First-principles data

Y2Zn5Ga (space group Cmcm) | DFT (r2SCAN) (remark: metallic, and in good metals electrons carry most of the heat) | K/G 1.86 | longitudinal sound velocity vL 4.72 km/s | vt 2.64 km/s | average sound speed v_avg 2.94 km/s | Debye temperature 331 K | minimum lattice thermal conductivity 0.80 W/m·K
CoCrTe₄ (space group P2/m, #10) | r²SCAN+rVV10 (remark: metallic, and in good metals electrons carry most of the heat) | K/G 2.58 | longitudinal sound velocity vL 3.11 km/s | vt 1.57 km/s | average sound speed v_avg 1.76 km/s | Debye temperature 181 K | minimum lattice thermal conductivity 0.42 W/m·K
Hf4Mn2In5 (space group P2/m) | DFT (r2SCAN) (remark: metallic, and in good metals electrons carry most of the heat) | K/G 1.66 | longitudinal sound velocity vL 4.02 km/s | vt 2.32 km/s | average sound speed v_avg 2.58 km/s | Debye temperature 280 K | minimum lattice thermal conductivity 0.64 W/m·K
Ba₃Ca₂Ag₃ (space group Cmcm, #63) | DFT (r2SCAN) (remark: metallic, and in good metals electrons carry most of the heat) | K/G 2.29 | longitudinal sound velocity vL 2.67 km/s | vt 1.40 km/s | average sound speed v_avg 1.57 km/s | Debye temperature 139 K | minimum lattice thermal conductivity 0.27 W/m·K
τ-Co₂₁Al₂B₆ | DFT (r2SCAN) (remark: metallic, and in good metals electrons carry most of the heat) | K/G 2.49 | longitudinal sound velocity vL 6.64 km/s | vt 3.40 km/s | average sound speed v_avg 3.80 km/s | Debye temperature 532 K | minimum lattice thermal conductivity 1.6 W/m·K
GaWMoO₆ (space group Pc, #7) | r²SCAN+U | K/G 2.22 | longitudinal sound velocity vL 7.16 km/s | vt 3.80 km/s | average sound speed v_avg 4.24 km/s | Debye temperature 569 K | minimum lattice thermal conductivity 1.7 W/m·K
MnFe2F6 (space group P42/mnm) | r²SCAN+U | K/G 3.23 | longitudinal sound velocity vL 5.97 km/s | vt 2.79 km/s | average sound speed v_avg 3.14 km/s | Debye temperature 403 K | minimum lattice thermal conductivity 1.2 W/m·K
CaNb₂O₆ (space group P3̄1m, #162) | DFT (r2SCAN) | K/G 2.17 | longitudinal sound velocity vL 6.38 km/s | vt 3.41 km/s | average sound speed v_avg 3.81 km/s | Debye temperature 479 K | minimum lattice thermal conductivity 1.3 W/m·K